First-principles data

[Ge(C₄H₃O₅)(OH)₃]2- in aqueous media, trigonal bipyramidal, singlet, ligand bound by 1 alcohol O and 1 carboxyl O; ligand, in any protonation state: L-malate / ωB97M-V/SMD//B3LYP-D4 with no outer waters / Wiberg bond order from Ge to the ligand's alcohol O 0.67 / Wiberg bond order between germanium and the coordinated carboxyl oxygen 0.38 / lowest Ge–OH WBI 0.65 / largest Ge–hydroxide Wiberg bond order 0.72